Simulation summary

At the r2SCAN on r2SCAN+rVV10 geometries level, a C atom (in a molecule with no bond to the surface; bonded to 2 H, N and C) of intact adsorbed (3-aminopropyl)triethoxysilane on a-SiO₂ functionalized with OH at 4.1 groups/nm² (adsorption density 0.69 nm⁻²) (remark: one small patch, and a learned potential made the glass; the surface is metastable, as it has a lower form) shows a Bader charge of C (ground state) of 0.34 e, a Bader charge of C (with the core hole, counting its charge) of -0.76 e and an adsorbate's gain of Bader electrons with the core hole (which overstates the charge transfer) of 0.07.

At the r2SCAN on r2SCAN+rVV10 geometries level, a C atom (in C2H6N; bonded to 3 H and N; C-N 1.45 Å) of reacted SiMe2(NMe2)2 (split into C4H12NSi (on Hf and O) and C2H6N (on Hf)) on bare, unpassivated (-111) surface of the monoclinic polymorph of HfO₂ (adsorption density 0.76 nm⁻²) (remark: other products may be lower) shows a Bader charge of C (ground state) of 0.41 e, a Bader charge of C (with the core hole, counting its charge) of -0.76 e and an adsorbate's gain of Bader electrons with the core hole (which overstates the charge transfer) of 0.19.

According to r2SCAN on r2SCAN+rVV10 geometries, a C atom (in C8H24N4Ta; bonded to 3 H and N; one of 8 alike) of the adsorbed product of the step Ta(NMe2)5 → Ta(NMe2)4* + NMe2* on clean (110) surface of molybdenum (adsorption density 0.89 nm⁻²) (remark: the product may have lower forms; the hole is probably overscreened in this small cell; a charge-transfer final state, so the main line may lie higher) has a Bader charge of C (with the core hole, counting its charge) of -0.78 e and an adsorbate's gain of Bader electrons with the core hole (which overstates the charge transfer) of 0.87.

According to r2SCAN on r2SCAN+rVV10 geometries, a C atom (in C2H6Al; bonded to 3 H and Al) of reacted AlHMe2 (split into C2H6Al (on Rh) and H (on Rh)) on clean (111) surface of rhodium (adsorption density 1.01 nm⁻²) (remark: other products may be lower) has a Bader charge of C (ground state) of -0.71 e, a Bader charge of C (with the core hole, counting its charge) of -1.36 e and an adsorbate's gain of Bader electrons with the core hole (which overstates the charge transfer) of 0.55.